Computed values

We ran AM05 on W<sub>2</sub>Se<sub>3</sub>S (Cm) (remark: doubtful: it includes the strain energy of another functional's geometry) and found that its energy of mixing from WS2 and WSe2 in the R3m structure is 1.252 meV/atom.